Calculations on trigonal BaFeIrO6 (space group P312, no. 149) with r²SCAN+U yield a dNN(Ir–O) of 1.90 angstrom, a dNN(Fe–O) of 1.99 angstrom and a dNN(Ba–O) of 2.70 angstrom.
Calculations on A-type Pr2O3 (space group P-3m1) with r2SCAN yield a mean vibrational wavenumber of the Pr sublattice of 144 1/cm and a mean vibrational wavenumber of the O sublattice of 364 1/cm.